At the SCAN level, Al3As2Sb [I-4m2] (-3% biaxial strain in the (001) plane) shows a calculated bandgap of 1.14 eV. According to r2SCAN+SOC, Ga3LaMg4 [P4/mmm] has a volume of 22.5 Å³/atom. At the HSE level, AgAuBa2P2 [P-6m2] (on the lattice of Ba2AgAuAs2) shows a density of states N(E) averaged over approximately EF ± 0.2 eV of 0.017 states/eV per atom. According to HSE, Cs2NaFeCl6 double perovskite [Fm-3m] (+1.5% shear strain between [001] and [110]) has an average nearest-neighbor distance of 2.698 Å, a minimum first-shell distance around Cs of 3.675 Å and a longest Cs–neighbour distance in the first coordination sphere of 3.727 Å. At the SevenNet-0+D3(BJ) (machine-learned potential) level, HgRbTeTl [F-43m] shows a formation energy from the elements of -0.46 eV atom⁻¹. At the GGA-PBEsol level, Cs2ThPbS4 [P2/m] shows an εs of 17.2. At the Tersoff (force field) level, C3Si5 [R3m] (remark: without LO-TO splitting) shows a highest-frequency Γ mode without LO–TO splitting of 1173 1/cm. At the r²SCAN level, CrLaSi2 [Cmcm] (remark: not the ground state) shows a net spin moment of 0.73 μ_B/atom.